DFT results

At the GGA-PBEsol level, CoGaB$_2$O$_6$ (R-3, #148) shows a calculated largest energy gap near the Fermi level of 1.281 eV and a calculated occupied-unoccupied gap of 1.281 eV. According to PET-MAD-S 1.6 (machine-learned potential), the (110) surface of LiPF6 (Fm-3m) (12.9 Å film) has a surface formation energy of 0.25 J m-2. According to GGA-PBEsol, W$_3$CrB$_4$ (P1, #1) has an electronic DOS in a window of about ±0.4 eV centered on the Fermi energy of 0.465 states/eV per atom. According to GGA-PBEsol, Zn$_2$Au$_{10}$Ga$_9$Sb$_9$ (P31m, #157) (small pair separation) has an electronic DOS in a window of about ±0.4 eV centered on the Fermi energy of 0.363 states/eV per atom. At the MN15-L level, Cl substituting for S (5-fold site) in Ba2SiO2S2 (P21/m) (1 in 8) shows a net magnetic moment of the simulation cell (spin only) of 1 μ_B and a highest spin magnetic moment among all atomic sites of 0.236 μ_B. At the HSE06 hybrid DFT level, v$_{\mathrm{Ag}}^{0}$ in CaAgF$_4$ (C2/c, #15) (24-atom host supercell) shows a calculated largest energy gap near the Fermi level of 4.306 eV, a calculated occupied-unoccupied gap of 0.090 eV, a net magnetic moment of the simulation cell (spin only) of 1 μ_B and a highest spin magnetic moment among all atomic sites of 0.322 μ_B. At the HSE06 hybrid DFT level, the B-type Lu$_2$O$_3$ (100) surface (d$_{slab}$ = 17.9 Å) shows a calculated minimum direct energy gap of 4.796 eV. Experiment gives bulk Lu2O3 (Ia-3) a band gap of 5.5 eV. According to GGA-PBEsol, the Y$_2$Ni$_2$Ga (010) surface (Immm, #71) (d$_{slab}$ = 10.6 Å) has a calculated energy band gap of 0.00 eV.